Simulation summary

formula, symmetry, system, functional, remark, result
MnIr2Co(100) surface, I-4m2, 7.3 Å film, DFT (LDA), -, computed band gap 0.00 eV
SnSb3Te6, Cm, "2D slab, 1 layer", r²SCAN+D3(BJ), -, cleavage energy 0.37 J/m2
TiSiO4, P63mc, -, DFT-PBEsol, -, volume 20.6 Å³/atom
IrF3, R-3c, -, hybrid DFT (HSE06), -, computed smallest direct gap 3.335 eV
rock-salt GaTe, Fm-3m, "Sb at the Ga position (Sb_Ga), 1 in 16", DFT-PBEsol, -, density of states within about 0.4 eV of the Fermi level 0.391 states/eV per atom
Cs2CaCl2I2(100) surface, I4/mmm, 13.5 Å film, PBEsol+D3(BJ), -, ionization potential 4.98 eV
CaPb4Te2Se3, Cm, -, hybrid DFT (HSE06), -, formation energy -0.83 eV/atom
AgIn6Au5Sn3, P1, "Bi at the In position (Bi_In) (site 1 of 6), 1 in 12", DFT-PBEsol, -, lattice constant a 4.599 Å; lattice constant b 8.061 Å; lattice constant c 10.39 Å; mean distance from the doped site to its 10 nearest neighbours 3.162 Å; change in volume per atom 1.178 %
AgCuTeO(100) surface, P4/nmm, 11.3 Å film, DFT (r2SCAN), -, surface energy 0.12 J/m2
Ca3Ru4Ge4, I-43m, -, AM05, -, density of states within about 0.4 eV of the Fermi level 0.543 states/eV per atom
perovskite YGaO3, Pnma, "C substituting for O (4-fold site), 1 in 24", DFT (r2SCAN), -, substitution energy 8.56 eV
Pd2NiAu(110) surface, P4/mmm, 7.9 Å film, hybrid DFT (HSE06), doubtful: it includes the strain energy of another functional's geometry, surface energy 1.11 J/m2